Computed values

CuAl₂O₄ (#141) / r2SCAN+U / magnetization M 0.00 μ_B/atom